First-principles data

| compound | system | method | remark | vacuum-level shift on going from the negatively to the positively polarised face [eV] |
|---|---|---|---|---|
| unsupported 5-cation-layer (111) slab cleaved from ferroelectric o-HfO2 (Pca21) | polar axis [001], adsorbed species: OH⁻ (positive face) and H⁺ (negative face), 1 each per 45 Å² | r²SCAN on r²SCAN+rVV10 geometries | not checked against measurements; sensitive to the arrangement of H | 0.48 |